DFT results

N2H4 adsorbed on the Mo(110) surface with 2.3 preadsorbed Cp ligands per nm², A = 1.75 nm²
functional: rev-vdW-DF2
d_min(N–Mo), adsorbate N to surface Mo: 2.30 Å
nitrogen–hydrogen bond length in the adsorbate: 1.03 Å
N–N bond distance in the adsorbate: 1.46 Å